Computed values

formula & symmetry & case & experimental value & functional & remark & result \\
\hline
Ga$_{4}$PAs$_{2}$Sb & P$\bar{4}$m2, tetragonal & - & - & WC & doubtful: the gap is so narrow that the bands may be inverted & electron effective mass m* 0.02 m_0 \\
Mg2Ge4Te2SSe3 & Cm & - & - & DFT-PBEsol & doubtful: the cell and its end members may not have kept one structure & enthalpy of mixing ΔH$_{mix}$ from the Cm end members Mg$_{2}$Ge$_{4}$S$_{3}$Se$_{3}$ and Mg$_{2}$Ge$_{4}$Te$_{3}$Se$_{3}$ -6.214 meV/atom \\
Ga$_{2}$AlAs$_{3}$ & P3m1, trigonal & biaxially strained by +2.4% in the (0001) plane & - & GLLB-SC & - & calculated energy band gap 0.81 eV \\
IrCu & P4/nmm, tetragonal & - & - & hybrid DFT (HSE06) & doubtful: it includes the strain energy of another functional's geometry & heat of formation 0.05 eV per atom \\
Nb$_{2}$Pd$_{3}$ & Immm, orthorhombic & - & - & SevenNet-0 (machine-learned potential) & - & volume per atom 16.2 A^3/atom \\
AuAg2Zn & P4/mmm & - & - & HISS & - & minimum optical phonon frequency ω$_{min}$ at the Γ point (imaginary modes negative) 86.11 1/cm \\
Na$_{2}$YBiO$_{4}$ & P2/m, monoclinic & - & - & SevenNet-l3i5 (machine-learned potential) & - & heat of formation -2.05 eV per atom \\
BeMg2ZnTe4 & P-42m & - & - & r2SCAN+D3(BJ)-ATM & - & heat of formation -0.73 eV per atom \\
NaLiBe2As2 & P-3m1 & - & - & AM05 & - & ε(0) 15.7 \\
SrAg$_{2}$Se$_{2}$ & P$\bar{3}$m1, trigonal & - & - & DD-r2SCANH & - & calculated energy band gap 1.79 eV \\
BaCaZnBi$_{2}$ & Cmc2$_{1}$, orthorhombic & - & - & MACE-MPA-0+D3(BJ) (machine-learned potential) & - & heat of formation -0.72 eV per atom \\
BaSr$_{2}$O$_{3}$ & Immm, orthorhombic & - & - & DFT (LDA) & - & volume per atom 18.4 A^3/atom \\
Be$_{2}$Si$_{2}$P$_{3}$Sb & C2, monoclinic & - & - & PET-OMat-S (machine-learned potential) & - & heat of formation -0.23 eV per atom \\
Ba$_{2}$CaGeTe$_{4}$ & P2/m, monoclinic & lattice fixed to that of Ba$_{2}$CaSnTe$_{4}$ & - & hybrid DFT (HSE06) & - & calculated minimum direct energy gap 2.410 eV \\
Sr$_{2}$ZnCuAs$_{2}$ & P$\bar{6}$m2, hexagonal & - & - & hybrid DFT (HSE06) & - & heat of formation -0.82 eV per atom \\
Mg$_{2}$Si$_{2}$PSb$_{3}$ & C2, monoclinic & - & - & MACE-MPA-0 (machine-learned potential) & - & minimum optical phonon frequency ω$_{min}$ at the Γ point (imaginary modes negative) 61.35 1/cm \\
1T-silicon ditelluride & - & - & - & optB88-vdW & - & minimum optical phonon frequency ω$_{min}$ at the Γ point (imaginary modes negative) 86.13 1/cm \\
ZrSn$_{3}$O$_{8}$ & Pmmm, orthorhombic & - & - & DFT-PBEsol & - & volume per atom 12.4 A^3/atom \\
Ba$_{2}$Sb & Fm$\bar{3}$m, cubic & - & - & DFT (r2SCAN) & - & electronic MFP λ$_{e}$ (T = 300 K) 7.040 nm \\
BaCu$_{2}$GeS$_{3}$Se & P1, triclinic & - & - & DFT-PBEsol & - & bulk modulus B 47 GPa \\
Sr2CP2BrI & Cm & - & - & DFT (LDA) & doubtful: it includes the strain energy of another functional's geometry & heat of formation -1.00 eV per atom \\
VRe & Pm-3m & - & - & PBEsol+SOC & - & heat of formation -0.34 eV per atom \\
K$_{2}$CdSnS$_{4}$ & C2, monoclinic & - & K2CdSnS4 (monoclinic): band gap 2.2 eV & DD-RSH-CAM & - & calculated energy band gap 3.81 eV \\
LiIn$_{2}$SbTe$_{2}$ & I$\bar{4}$m2, tetragonal & biaxially strained by -1.5% in the (110) plane & - & DFT-PBEsol & without LO-TO splitting & ω$_{max}$(Γ) 352 1/cm \\
La$_{2}$RhGe & Amm2, orthorhombic & - & - & DFT-PBEsol & without LO-TO splitting & ω$_{max}$(Γ) 175 1/cm \\
MoRu & P4/nmm, tetragonal & - & - & DFT-PBEsol & doubtful & intraband plasma frequency ω$_{p}$ (E ∥ c) 4.146 eV; ρ × λ parallel to the c axis 11.20 10⁻¹⁶ Ω m² \\
Ba$_{2}$SrSeO$_{6}$ & Fm$\bar{3}$m, cubic & - & - & DFT (LDA) & - & volume per atom 14.0 A^3/atom \\
HfTaWMo & Pm, monoclinic & - & - & hybrid DFT (HSE06) & - & mean density of states in a window of roughly ±0.2 eV centred on E$_{F}$ 0.767 states/eV per atom; mean Fermi speed 4.843 10⁵ m/s \\
calcium dichloride & R$\bar{3}$m, rhombohedral & - & CaCl2 (Pnnm): band gap 10.5 eV (single crystal, XPS and quantum yield) & DFT (LDA) & - & calculated energy band gap 4.76 eV \\
Ba$_{2}$SeTe & R$\bar{3}$m, rhombohedral & lattice fixed to that of Pb$_{2}$SeTe & - & DFT (r2SCAN) & - & calculated energy band gap 1.51 eV \\
MgZr2Rh3 & P4/mmm & - & - & DFT (r2SCAN) & - & mean density of states in a window of roughly ±0.2 eV centred on E$_{F}$ 0.544 states/eV per atom; isotropically averaged Drude plasma energy 4.152 eV; intraband plasma energy for polarisation parallel to the basal plane 4.738 eV; intraband plasma frequency ω$_{p}$ (E ∥ c) 2.612 eV; direction-averaged resistivity scaling figure of merit (ρ$_{0λ}$) 14.20 10⁻¹⁶ Ω m²; (ρλ)_ab 10.98 10⁻¹⁶ Ω m² \\
BaScAgS$_{2}$Se & Cmcm, orthorhombic & at p = 2 GPa & - & DD-PBE0 & - & calculated energy band gap 1.95 eV \\